First-principles data

At the DFT (PBEsol) level, hexagonal NiPdGe in P63/mmc shows a rigidity modulus of 52 GPa and a modulus of elasticity of 143 GPa. According to RPBE, the (021) face of monoclinic Rh7CuGe8 in Pm has a ΔE_H (RPBE) of -0.16 eV. At the DFT (r2SCAN) level, trigonal KLi5Nb6O12 in P-3m1 shows a rigidity modulus of 107 GPa and a modulus of elasticity of 265 GPa. At the r2SCAN+rVV10 level, Mg2SeS in R-3m shows a net spin moment of 0.0 μB per atom. At the DFT (r2SCAN) level, triclinic Ga9Al7O24 in P1 shows a K_0 of 208 GPa. At the DFT (r2SCAN) level, orthorhombic GaZr6N4 in Cmcm shows a volume of 14 A^3/atom. According to r2SCAN+D4, GeSiSe3 in P21/c has a density of 4.35 g/cm³ and an E_compound − E_competing phases of 40 meV/atom. At the DFT (r2SCAN) level, the point defect He_i in orthorhombic Lu2MgSiC in Cmcm shows a change in total cell magnetisation on addition of one helium atom of 0.00 μB. According to r2SCAN+rVV10, tetragonal NbMo2O6 in P42/mnm has a maximum on-site magnetic moment of 0.92 μB, a net magnetization of 0.00 T, a spin polarization ratio at the Fermi energy (absolute value) of 0.00 % and a magnetic energy difference ΔE = E_other − E_FM (lowest-energy other order) of -78 meV per magnetic atom. At the DFT (r2SCAN) level, the (11-1) face of monoclinic Sc2Co3Si5 in C2/c shows a specific surface energy of 1.8 J/m^2. At the DFT (r2SCAN) level, tetragonal SmPt3Ge in P4/nmm shows a formation energy per atom of -1.0 eV atom⁻¹. At the r2SCAN+rVV10 level, rhombohedral K28H26O in R3m shows a rigidity modulus of 8 GPa and a modulus of elasticity of 21 GPa. At the DFT (r2SCAN) level, BaNiAs2 in Cmcm shows a density of 6.64 g/cm³, an E_compound − E_competing phases of 33 meV/atom, an atomisation energy per atom of 3.91 eV atom⁻¹ and a DOS at the Fermi level of 0.36 per eV per atom. At the DFT (r2SCAN) level, monoclinic Li2ScHfN3 in P21/m shows a volume of 10 A^3/atom. According to hybrid DFT (HSE06), rhombohedral InGaS2 in R3m has a theoretical minimum direct band gap of 1.86 eV and a theoretical E_g (with SOC) of 1.86 eV. At the r2SCAN+rVV10 level, tetragonal RbIr4GaAl2Ge in I4mm shows a density of 11.13 g/cm³, an E_compound − E_competing phases of 153 meV/atom, an atomisation energy per atom of 5.59 eV atom⁻¹ and a DOS at the Fermi level of 0.37 per eV per atom.